{"compound": "RbK2TeH", "space_group": "P4/mmm, tetragonal", "method": "DFT-PBEsol", "elastic tensor component C13 [GPa]": 5.09, "elastic tensor component C33 [GPa]": 36.71, "elastic tensor component C44 [GPa]": 9.10, "Hill-averaged Poisson ratio": 0.205}
{"compound": "ZrTi4Fe5", "space_group": "P4/mmm, tetragonal", "method": "DFT-HSE06", "theoretical bandgap energy [eV]": 0.00}
{"compound": "MgCdHg2Te4", "space_group": "R3m", "system": "Al substituting for Cd, 1 in 4", "method": "DFT-PBEsol", "theoretical electronic gap between occupied and empty levels [eV]": 0.000}
{"compound": "TiB", "space_group": "Pnma, orthorhombic", "expt.": "band gap 0 eV (a metal, no gap)", "method": "DFT-HSE06", "theoretical bandgap energy [eV]": 0.00}
{"compound": "Ti3Fe4Ga", "space_group": "P4/mmm, tetragonal", "system": "neutral iron vacancy (V_{Fe}) (8-fold site), 32 atoms per supercell", "method": "DFT-HSE06", "remark": "doubtful: a label or description may not fit the structure that was computed", "N(E) within ~0.4 eV of E_F [states/eV per atom]": 0.189}
{"compound": "Mg2Pd(100)", "space_group": "I4/mcm, tetragonal", "system": "6.3-Å-thick slab", "method": "DFT-PBEsol", "workfunction [eV]": 3.36}
{"compound": "Hf4C2AsTe", "space_group": "P-6m2, hexagonal", "method": "vdW-DF-cx", "N(E) within ~0.4 eV of E_F [states/eV per atom]": 0.331}
{"compound": "Hf2NbMn8Al", "space_group": "P3m1, trigonal", "system": "scandium at the hafnium position (Sc_{Hf}) (next to 3 Al, 12 Mn and 1 Nb), site fraction 1/6", "method": "BEEF-vdW", "N(E) within ~0.4 eV of E_F [states/eV per atom]": 1.220, "spin polarization ratio near the Fermi energy [%]": 5.74, "maximum site-projected spin moment [μ_B]": 0.932}